First-principles data

We ran r²SCAN+rVV10 on a Pca2_1 Hf0.5Zr0.5O2 (111) slab in vacuum (6 cation layers) (polar axis c, Hf and Zr in alternate planes, with 1 × (OH⁻ added on the positive face and H⁺ added on the negative face), doped with 1 La for Hf and 1 interstitial H per 45 Å² cell, dopants in the outermost cation layer at the polarization's positive face) (remark: not checked against measurements; sensitive to the arrangement of H) and found that its change in vacuum-level offset upon doping (positive-polarization face minus negative-polarization face) is -0.71 eV.